Calculated properties

noncrystalline SiO2 surface with 4.1 OH per 100 Å², etch step (*O)2SiF2 + CHF3(g) → (*O)SiF3 + *OCHF2 (CHF3 breaking the Si-O back bond; once the site has reacted with 1 HF), fourfold-coordinated Si, initially 1.57/1.58 Å from its F neighbors and 1.60/1.61 Å from its O neighbors, 1.61 Å bond dissociates, 1.45 nm² simulation cell
functional: r2SCAN+rVV10
remark: one patch of a glass that a learned potential made; one site of one small amorphous model; the saddle may be that of another motion; the surface is metastable, as it has a lower form
Si-F distance at the transition state (a bond that the reaction forms): 1.68 Å
O-C distance at the transition state (a bond that the reaction forms): 2.47 Å
F-C distance at the transition state (a bond that the reaction breaks): 2.43 Å
Si-O distance at the transition state (a bond that the reaction breaks): 1.71 Å

Si(100)-(2×1), with one F on each dimer atom, etch step (*Ge)SiF3 + HF(g) → *GeH + SiF4(g) (HF breaking the last Si-Ge back bond; once the site has reacted with 2 F2; Ge in place of two of the site's Si neighbours), 1.18 nm² cell
functional: r2SCAN+rVV10
remark: other bonds change too; the saddle covers only a later part of the step
Si-F distance at the transition state (a bond that the reaction forms): 1.81 Å
Ge-H distance at the transition state (a bond that the reaction forms): 1.77 Å
F-H distance at the transition state (a bond that the reaction breaks): 1.22 Å
Si-Ge distance at the transition state (a bond that the reaction breaks): 3.96 Å
lower bound on the transition state's imaginary frequency: 668 cm-1